First-principles data

r²SCAN+rVV10 gives C16H12N6O2 (#14) an average Bader volume of C of 9.0 Å^3, an average Bader volume of H of 6.1 Å^3, an average Bader volume of O of 13.3 Å^3 and an average Bader volume of N of 15.6 Å^3.
DFT-r2SCAN gives barium monoferrite (Fe2BaS4) an average Bader volume of Ba of 28.1 Å^3, an average Bader volume of Fe of 11.1 Å^3 and an average Bader volume of S of 27.6 Å^3.
DFT-r2SCAN predicts that AuSiP (#160) has an average Bader volume of Au of 27.3 Å^3, an average Bader volume of Si of 10.2 Å^3 and an average Bader volume of P of 23.5 Å^3.
DFT-r2SCAN predicts that HfZn2F8 (#12) has an average Bader volume of Zn of 8.8 Å^3, an average Bader volume of Hf of 9.8 Å^3 and an average Bader volume of F of 13.9 Å^3.
r²SCAN+rVV10 gives C7H16N6O3 (#2) an average Bader volume of C of 8.1 Å^3, an average Bader volume of H of 4.1 Å^3, an average Bader volume of O of 18.6 Å^3 and an average Bader volume of N of 13.6 Å^3.
DFT-r2SCAN predicts that CoY4Se3 (#13) has an average Bader volume of Y of 16.4 Å^3, an average Bader volume of Co of 30.1 Å^3 and an average Bader volume of Se of 32.6 Å^3.
r²SCAN+rVV10 gives C20H12Cl4N2 (#14) an average Bader volume of C of 10.0 Å^3, an average Bader volume of H of 6.5 Å^3, an average Bader volume of N of 15.9 Å^3 and an average Bader volume of Cl of 30.4 Å^3.
DFT-r2SCAN gives ZnAgY2As2O2 (#115) an average Bader volume of Y of 13.9 Å^3, an average Bader volume of Ag of 18.7 Å^3, an average Bader volume of Zn of 13.5 Å^3, an average Bader volume of As of 27.7 Å^3 and an average Bader volume of O of 13.1 Å^3.
DFT-r2SCAN predicts that AlGaCu2Ni2Zr2 (#115) has an average Bader volume of Zr of 13.2 Å^3, an average Bader volume of Ni of 16.4 Å^3, an average Bader volume of Cu of 15.2 Å^3, an average Bader volume of Ga of 15.4 Å^3 and an average Bader volume of Al of 10.1 Å^3.
DFT-r2SCAN predicts that RhTi6Te2 (#189) has an average Bader volume of Ti of 12.7 Å^3, an average Bader volume of Rh of 26.0 Å^3 and an average Bader volume of Te of 29.0 Å^3.
DFT-r2SCAN predicts that Sr2EuSbO6 (P21/c) has an average Bader volume of Sr of 16.8 Å^3, an average Bader volume of Eu of 14.6 Å^3, an average Bader volume of Sb of 8.9 Å^3 and an average Bader volume of O of 14.5 Å^3.
DFT-r2SCAN predicts that Rh8Ni (#139) has an average Bader volume of Ni of 10.5 Å^3 and an average Bader volume of Rh of 13.8 Å^3.